Computed values

crystal  case  functional  remark  ΔE_ads (negative means binding) [eV]
Hf(NMe2)4 adsorbed on fluorinated monoclinic HfO2(001), with 7.6 bridging F per nm²  molecular adsorption, coverage 0.95 nm⁻²  RPA@PBEsol//r2SCAN+rVV10  not checked against measurements; one of several forms of this termination; the surface is metastable, as it has a lower form  -3.33
SiMe4 adsorbed on α-cristobalite SiO2(101) with 4.9 single silanols per nm²  molecular adsorption, coverage 0.61 nm⁻²  RPBE-D3//r2SCAN+rVV10  the same calculation in r2SCAN+rVV10 missed its lab check  -0.41
H2 adsorbed on Si(100)-(2×1), with one NH2 and one H on each dimer, and every NH2 on the same side of the row  coverage 0.85 per nm², intact  RPBE-D3//r2SCAN+rVV10  not checked against measurements  -0.08